Simulation summary

* fluorine-doped R3m InGaZnO4 with a dopant concentration of 1.4×10²¹ cm⁻³ (2.78% of the oxygen sites), crystal with Ga and Zn in separate layers, periodic array of neutral dopants, site beside 1 Ga and 3 Zn, at the undoped r2SCAN lattice, site symmetry m, no spin-orbit coupling: HSE06 on r2SCAN geometries (remark: this method missed its lab check; another form is close in energy, and other methods may prefer it) Fermi energy measured from the top of the valence band 4.256 eV, increase in the optical gap ΔE_g,opt 1.273 eV, m*_e,opt 0.444 m_e, ħω_p 2.06 eV
* Cu2O(100) with 5.6 bridging OH per nm² (a model of copper's native oxide), reaction MoCp2H2 → MoH(C5H5)2* + H* (MoCp2H2 = bis(cyclopentadienyl)dihydridomolybdenum), 1.43 nm² cell, gas at 10 Pa: transition-state theory on optB88-vdW//r2SCAN+rVV10 (remark: r2SCAN+rVV10 missed its lab check on sticking probabilities; a lower path may exist) Arrhenius E_a of the reaction from the adsorbed state at 250 °C 1.66 eV, log10 of the first-order rate constant for reaction of the adsorbed species, in s⁻¹, at 250 °C -3.7, base-10 logarithm of the reverse rate coefficient in s⁻¹ at 250 °C -1.5, log10(forward TOF / s⁻¹) at 250 °C, without the back reaction -7.4
* gas-phase reaction SnMe3(nPr) → SnMe3 + nPr: r2SCAN-D4//PBE0-D3(BJ) BDE at 298 K 246.9 kJ mol⁻¹
* a-Si3N4 with 4.3 NH2/nm² and 4.3 NH/nm², (cyclopentadienyl)tris(dimethylamido)hafnium adsorbed on a full inhibitor layer of benzotriazole (bound by benzotriazole + NH2* → C6H4N3* + NH3; 3.4 per nm²), less one molecule per cell,, 1.16 nm² cell: rev-vdW-DF2//r2SCAN+rVV10 (remark: not checked against measurements; one patch of a glass that a learned potential made; the slab has a lower form) E_ads of the molecule (negative = bound) -0.81 eV
* monoclinic HfO2 (space group No. 14), interstitial ruthenium atom, net spin 2 μB at charge +2 and 1 μB at charge +1: r²SCAN (remark: the spin is unsure; such barriers missed their lab check, and real ones can be far lower) classical electron capture barrier at charge +2 from the configuration coordinate diagram 1.07 eV, Marcus barrier for electron capture in charge state +2 0.98 eV
* amorphous In-Ga-Zn oxide (In:Ga:Zn = 2:3:1), O atom (bonded to 2 In and 2 Zn; 3.19 Å from the defect) at an O vacancy holding two H (charge 0; as two H on metals; the missing O was bonded to 2 In, 1 Ga and 1 Zn; nearest metals In at 1.8 Å, Ga at 2.1 Å, Zn at 2.4 Å, In at 2.4 Å and In at 3.4 Å): HSE06 on r2SCAN geometries (remark: such values missed their lab check; a learned potential made the glass) ¹⁷O C_Q 1.66 MHz
* one N atom replacing one O atom in amorphous Ga-Zn oxide (Ga:Zn atomic ratio 1:5), at an O site originally bonded to Ga at 1.81 Å, Zn at 1.86 Å, Zn at 1.92 Å, Fermi level at the conduction band minimum, against ½N2 and ½O2: HSE06 (remark: a learned potential made the glass; not checked against measurements, and a related check on crystals missed; one site in one model; includes a lasting rearrangement of the glass) E^f (q = +1) 4.93 eV
* a-In–Ga–Zn–O with cation ratio In:Ga:Zn = 5:1:3, O atom (bonded to 1 In and 2 Ga; 2.63 Å from the defect) at interstitial H (charge -1; as H on metal; nearest metals Zn at 1.7 Å, Ga at 1.7 Å, Zn at 2.8 Å, Zn at 2.9 Å and Ga at 3.1 Å): r²SCAN (remark: not checked against measurements; a learned potential made the glass; usually not the lowest form at this charge; includes a lasting rearrangement of the glass; without the cell's charged background, about 0.2 eV higher per unit of positive charge; with the core hole its sign may differ) initial-state chemical shift of the O 1s binding energy from its mean in the defect-free film 0.02 eV, initial-state O 1s core-level binding energy shift relative to the same atom in the defect-free structure -0.35 eV
* Mo(C6H6) on CN-precovered Mo(110) (4.5 CN/nm²), 1.12 nm² cell: rev-vdW-DF2 (remark: the layer rearranges into a higher form than its reference, and a lower one may exist) q_Bader(ads) 0.79 e, adsorption-induced work function shift Δφ -1.24 eV, highest harmonic wavenumber of the adsorbate 3119 cm-1
* surface reaction Rh(cyclo[CCHCHCHCH])(CH2CHCHCH2)_ads → Rh(CH2CHCHCH2)_ads + cyclo[CCHCHCHCH]_ads on Rh(111): harmonic transition-state theory on rev-vdW-DF2 (remark: this method missed its lab check on barriers) base-10 logarithm of the forward reaction rate constant in s⁻¹ at 200 °C 3.4, base-10 logarithm of the forward reaction rate constant in s⁻¹ at 300 °C 5.0, base-10 logarithm of the forward reaction rate constant in s⁻¹ at 400 °C 6.2, log10 of the reverse rate coefficient in s⁻¹ per surface site at 300 °C, for unit coverages of the reacting species 12.7
* reaction SnClBr3(g) → SnClBr2(g) + Br(g): ωB97M-V//ωB97X-D3(BJ) (remark: not checked against measurements) bond dissociation energy (BDE) at 0 K 2.90 eV
* WSi2 (space group No. 139), free-standing (001) slab, 0.39 nm thick,, 3 atomic layers, both faces Si-terminated and cut 1.29 Å above the next W layer: PBEsol on rescaled r2SCAN geometries (remark: not checked against measurements) E − E_bulk per atom at 0 K 1.153 eV atom⁻¹, (E − E_bulk)/A at 0 K (A the nominal surface area) 2.69 J m-2
* ScAuGe (space group No. 186), r2SCAN structure: r2SCAN+SOC (remark: its Fermi surface is small, so slight doping could change this greatly) Sharvin conductance per unit area through the (0001) plane 0.0448 ×10¹⁵ S/m², Sharvin conductance per unit area through the (10-10) plane 0.0482 ×10¹⁵ S/m², Sharvin conductance per unit area through the (11-20) plane 0.0475 ×10¹⁵ S/m², Sharvin conductance per unit area through the (10-11) plane 0.0485 ×10¹⁵ S/m²
* elementary step *SiCl2N(C(CH3)(NCH(CH3)2))(CH(CH3)2) → *iPr-amd + *SiCl2 on δ-Ni2Si(100) (Ni-terminated, axes b < a < c), iPr-amd: N,N'-diisopropylacetamidinate: harmonic transition-state theory on RPBE//rev-vdW-DF2 base-10 logarithm of the forward reaction rate constant in s⁻¹ at 200 °C 6.5, base-10 logarithm of the forward reaction rate constant in s⁻¹ at 300 °C 7.5, base-10 logarithm of the forward reaction rate constant in s⁻¹ at 400 °C 8.2, log10 of the reverse rate coefficient in s⁻¹ per surface site at 300 °C, for unit coverages of the reacting species 5.1
* the reaction CoCl2* + Si* → CoCl* + SiCl* on Co/Si-terminated CoSi(100): harmonic transition-state theory on rev-vdW-DF2 (remark: this method missed its lab check on barriers; the saddle is only one stage's, and another may be higher; the barrier may be too low, as DFT didn't follow the whole path; DFT didn't follow the whole path) log10 of the forward reaction rate per site in s⁻¹ at unit coverages and 200 °C 8.8, log10 of the forward reaction rate per site in s⁻¹ at unit coverages and 300 °C 9.7, log10 of the forward reaction rate per site in s⁻¹ at unit coverages and 400 °C 10.3
* HCHO on the 2×1 reconstructed Si(100) surface terminated by one Cl per dimer atom, coverage 0.85 per nm², intact: HSE06-D3//r2SCAN+rVV10 (remark: not checked against measurements; at best metastable, as a reacted form is lower in r2SCAN+rVV10) E_ad (negative values indicate attraction to the surface) -0.17 eV